Crystal & Case & Functional & Remark & γ$_{surf}$ (mean of both faces) [J m-2] & Energy relative to the bulk β (C2/m) phase [meV per cation] \\
\hline
freestanding Ga$_{2}$O$_{3}$ membrane with (001) faces and 8 cation layers, taken from the β polymorph (C2/m) & indexed with a = 12.2 Å, b = 3.0 Å, c = 5.8 Å, no adsorbates & one-shot HSE06 on r²SCAN+rVV10 orbitals and geometries & not checked against measurements & 1.45 & 210.7 \\